compound, symmetry, theory, result
La2ScRhZn2, "I4/mmm, No. 139", HSE06, formation energy -0.5 eV/atom
K2MgC2O6, "R-3m, No. 166", revM11, calculated smallest direct gap 12.00 eV